compound  space group  functional  strongest infrared line [cm-1]  strongest infrared line's intensity [km/mol]  total infrared intensity [km/mol]  highest polar longitudinal frequency [cm-1]
K2S3 (potassium trisulfide)  Cmc2_1  r2SCAN+rVV10 and r2SCAN  446  236  634  468
Ba2MgSi2O7  P-421m  r2SCAN  969  1609  7218  1054
CsCuO  Cmcm  r2SCAN+rVV10 and r2SCAN  571  286  588  657
tetragonal niobium oxyphosphate  -  r2SCAN  1009  5413  10535  1227
Sr3Bi2Se6  R-3m  r2SCAN+rVV10 and r2SCAN  114  951  3247  214
perovskite LaErO3  -  r2SCAN  322  747  4597  603
ZnNiScO4  C2/c  r2SCAN+U and HSE06  479  811  4587  673
SrCoAs2O7  P2_1/c  r2SCAN+U and HSE06  779  591  5687  930